DFT-r2SCAN run on Zr2TiBe3Si3 [P-62m] finished: shear modulus of elasticity = 117 GPa, elastic modulus (E) = 275 GPa
r²SCAN+U run on CaFe2O4-type NaMn2O4 finished: shear modulus of elasticity = 74 GPa, elastic modulus (E) = 184 GPa
DFT-r2SCAN run on Ca2MgCdAs2Cl2 [P3m1] finished: shear modulus of elasticity = 12 GPa, elastic modulus (E) = 30 GPa
DFT-r2SCAN run on Y4Mn3Co3Al2 [C2/m] finished: shear modulus of elasticity = 38 GPa, elastic modulus (E) = 98 GPa
DFT-r2SCAN run on Fe3Co2Ni [P4/mmm] finished: shear modulus of elasticity = 71 GPa, elastic modulus (E) = 189 GPa
r²SCAN+rVV10 run on NbMn2 [Fd-3m] finished: shear modulus of elasticity = 91 GPa, elastic modulus (E) = 209 GPa
r²SCAN+U run on Y2VMoO6 [R3] finished: shear modulus of elasticity = 55 GPa, elastic modulus (E) = 148 GPa
DFT-r2SCAN run on Sm2MgSnO6 [P21/c] finished: shear modulus of elasticity = 81 GPa, elastic modulus (E) = 208 GPa
DFT-r2SCAN run on sodium ferrite [R32] finished: shear modulus of elasticity = 23 GPa, elastic modulus (E) = 62 GPa
r²SCAN+rVV10 run on BiInSe2 [R-3m] finished: shear modulus of elasticity = 23 GPa, elastic modulus (E) = 59 GPa
DFT-r2SCAN run on SrCa3Pb2Sn2Po6Te2 [Fmmm] finished: shear modulus of elasticity = 22 GPa, elastic modulus (E) = 56 GPa
DFT-r2SCAN run on MnTcO3 [Pnma] finished: shear modulus of elasticity = 82 GPa, elastic modulus (E) = 216 GPa